DFT results

Ga2SeTe in R3m, no. 160, 2D sheet, 3 layers by LDA -> me* 0.13 m₀